Formula & Case & Method & Remark & Result \\
\hline
V_O + H near the interface of a-SiO$_{2}$ on a-InGaZnO$_{4}$ (model 2) & 1.2 Å deep in a-InGaZnO$_{4}$, measured from interface 1 & TASK & one site in one model; the glass itself may hold the carrier; the passivant doesn't stay bonded at the defect; the defect moves or rebonds away from this site; an unsure charge correction; its depth differs with its charge; the same calculation in HSE06 missed its lab check & transition level above valence band of amorphous InGaZnO4 (+3/+1) 2.29 eV \\
V_O near the a-Al$_{2}$O$_{3}$/a-InGaZnO$_{4}$ interface & mixed In/Zn coordination (2 In, 2 Zn), 1.6 Å inside a-InGaZnO$_{4}$ from interface 2 & HSE06 & one site in one model; one charge is only metastable; the glass itself may hold the carrier; includes a wider rearrangement of the stack; not converged with the cell's size; a lower structure may be missing; this method missed its lab check & transition level above valence band of amorphous InGaZnO4 (+2/+1) 3.30 eV; transition level below conduction band of amorphous InGaZnO4 (+2/+1) -0.67 eV; transition level above valence band of amorphous Al2O3 (+2/+1) 3.18 eV; transition level below conduction band of amorphous Al2O3 (+2/+1) 2.26 eV; transition level above valence band of amorphous InGaZnO4 (+2/0) 2.76 eV; transition level below conduction band of amorphous InGaZnO4 (+2/0) -0.14 eV \\